Calculated properties

Formula & Case & Functional & Remark & ¹⁷O quadrupole coupling C_Q (eQV_zz/h) [MHz] \\
\hline
a-InGaZnO₄ cooled at a rate of 270 × 10¹² K/s & O atom (bonded to 1 In and 2 Ga at 1.88 to 2.15 Å), quenched structure 4, no defects & r²SCAN with semicore states & such values missed their lab check; a learned potential made the glass; the sign means little, as η is near 1 & 5.31 \\
amorphous phase of In-Ga-Zn-O with 10:1:1 cation stoichiometry & O atom (bonded to 4 In; 2.78 Å from the defect) at an O vacancy (charge 0; the missing O was bonded to 3 In; nearest metals In at 1.9 Å, In at 2.0 Å, In at 2.3 Å, In at 3.5 Å and In at 3.8 Å) & LAK on r²SCAN geometries & such values missed their lab check; a learned potential made the glass; it may ionize in a larger cell & -2.09 \\